Crystal	System	Theory	Remark	200 °C forward rate constant, log10(k/s⁻¹)	300 °C forward rate constant, log10(k/s⁻¹)	400 °C forward rate constant, log10(k/s⁻¹)	Common logarithm of the rate constant of the back reaction in s⁻¹ per site, at 300 °C and unit coverages
loss of one O atom from adsorbed CHC(O)CO to the Ir(100) surface, leaving CHC(C)O* and O*	-	harmonic transition-state theory on r²SCAN+rVV10//rev-vdW-DF2	the same calculation in rev-vdW-DF2 missed its lab check on barriers	3.3	4.9	6.1	4.4
bond-breaking step CH3OH* → CH3O* + hydrogen adatom on molybdenum (110) with a preadsorbed (CH3)3CN density of 2.9 nm⁻²	1.75 nm² cell	harmonic transition-state theory on optB88-vdW//rev-vdW-DF2	the same calculation in rev-vdW-DF2 missed its lab check on clean surfaces' barriers	11.8	12.0	12.1	-2.7
loss of one F atom from adsorbed BF2 to the Rh(100) surface, leaving BF* and F*	-	harmonic transition-state theory on rev-vdW-DF2	this method missed its lab check on barriers	4.5	5.8	6.8	7.2